Simulation summary

cubic boron arsenide, Mo interstitial (Moᵢ), each chemical potential set to the energy per atom of the pure element; r²SCAN with HSE06 band edges (remark: a lower state may be missing; not checked against measurements); formation energy (EF = Eg/2): 5.34 eV; lowest-formation-energy charge state at midgap: 0.00 e
silicon carbodiimide nitride (Aea2, No. 41), F interstitial (Fᵢ); G₀W₀@r²SCAN + r²SCAN relaxation energies (remark: a lower state may be missing; the guest may have taken a host atom's site; the host's gap may be too narrow; not converged with the cell's size; not checked against measurements); (0/1-) thermodynamic transition level above the valence band edge: 1.60 eV
W adatom on free-standing 1L 1H-WS₂ with one top-face S atom exchanged for O; RPBE on r²SCAN+rVV10 geometries (remark: the same calculation in r2SCAN+rVV10 missed its lab check; a lower state that displaces an atom of the sheet isn't counted); adsorption energy at the most stable site, relative to the isolated atom (positive = bound): 2.60 eV; energy relative to an adatom on the pristine sheet at its deepest site: -1.78 eV
Cu(111) with 1.1 F/nm² on the terrace, etch step *CuF + *F → CuF2(g) (the Cu is an adatom, and takes F from the terrace), 0.88 nm² surface cell; r²SCAN+rVV10; ΔE_ZPE for the activation barrier: -0.02 eV